Computed values

With CHGNet 0.3.0 (machine-learned potential), we obtain for Al₂InGaO₆ (space group P3̄m1) (+2.25% uniaxial strain along [0001], other dimensions held) a total energy per atom referenced to zero strain of 5.145 meV atom⁻¹ and an applied uniaxial stress (σ > 0 for tension) of 6.490 GPa.